compound	case	theory	remark	result
amorphous Ta$_2$O$_5$ surface bearing 4.7 OH groups per nm²	reaction C3H9Si* + H2 → C3H10Si + H* at a full inhibitor layer of (dimethylamino)trimethylsilane (bound by SiMe3(NMe2) + H* → SiC3H9* + C2H7N; 3.9 per nm²), 1.27 nm² cell	r2SCAN+rVV10	one patch of a glass that a learned potential made; the slab has a lower form	net Bader charge of the reacting O atom at the TS -1.39 e; net Bader charge of the reacting Si atom at the TS 2.97 e
amorphous SiO$_2$ surface bearing 4.1 OH groups per nm²	reaction O-H* + HfCp2Cl2 → O-Hf(C5H5)Cl2* + CpH (HfCp2Cl2 = dichlorobis(cyclopentadienyl)hafnium) at a full inhibitor layer of bis(dimethylamino)dimethylsilane (bound by SiMe2(NMe2)2 + H* → SiC4H12N* + C2H7N; 2.1 per nm²), 1.45 nm² cell	r2SCAN+rVV10	one patch of a glass that a learned potential made; the slab has a lower form	net Bader charge of the reacting O atom at the TS -1.50 e; net Bader charge of the reacting H atom at the TS 0.44 e; net Bader charge of the reacting Hf atom at the TS 2.35 e; net Bader charge of the reacting C atom at the TS -0.16 e
hydroxylated monoclinic ZrO2(-111), with 4.5 bridging OH per nm²	reaction Zr(NMe2)4 → Zr(NMe2)3* + NMe2* (with further changes of bonds; Zr(NMe2)4 = tetrakis(dimethylamido)zirconium), 1.33 nm² cell	r2SCAN+rVV10	-	net Bader charge of the reacting O atom at the TS -1.29 e; net Bader charge of the reacting N atom at the TS -1.21 e
monoclinic HfO$_2$($\bar{1}$11) with hydroxyl coverages of 2.3 OH/nm² (terminal) and 2.3 OH/nm² (bridging)	reaction O-H* + O-HfBr3* → (O)2HfBr2* + HBr (later ligand exchange; following O-H* + HfBr4 → O-HfBr3* + HBr; the grafted Hf is bonded to two O and one OH of the surface), 1.31 nm² cell	r2SCAN+rVV10	other bonds change too; the saddle may be that of another motion	net Bader charge of the reacting O atom at the saddle point -1.23 e; net Bader charge of the reacting H atom at the saddle point 0.23 e; net Bader charge of the reacting Br atom at the saddle point -0.19 e
TiN(100) (clean surface)	reaction [C2H3O2]* + Mo(PhEt)2 → [C2H3O2]Mo(PhEt)* + PhEt (Mo(PhEt)2 = bis(ethylbenzene)molybdenum) at a full inhibitor layer of acetic acid (bound by AcOH → C2H3O2* + ½ H2; 5.6 per nm²), 1.78 nm² cell	r2SCAN+rVV10	a spectator ligand has slipped on or left its metal; an unconfirmed saddle	net Bader charge of the reacting O atom at the TS -1.24 e; net Bader charge of the reacting Mo atom at the TS 1.20 e
adsorbate-free amorphous Al$_2$O$_3$	ligand transfer O* + SiF4 → O-SiF3* + F*, which hands F to a top Al atom (originally bonded to 3 O), 1.11 nm² cell	r2SCAN+rVV10	one patch of a glass that a learned potential made; the saddle may be that of another motion	Bader charge of the reacting O at the TS -1.70 e; Bader charge of the reacting Al at the TS 2.59 e; Bader charge of the reacting Si at the TS 3.37 e; Bader charge of the reacting F at the TS -0.87 e